TASK gives an O vacancy with added NH near the interface of orthorhombic HfO2(100) on amorphous SiO2 (0.3 Å into the orthorhombic HfO2 from interface 1) (remark: one site in one model; a metastable level in HSE06; the passivant doesn't stay bonded at the defect; a nearby site is lower; a lower state of another sort isn't counted; includes a wider rearrangement of the stack; its depth differs with its charge; the same calculation in HSE06 missed its lab check) an ε(+3/+2) − E_VBM (orthorhombic HfO2) of 1.78 eV.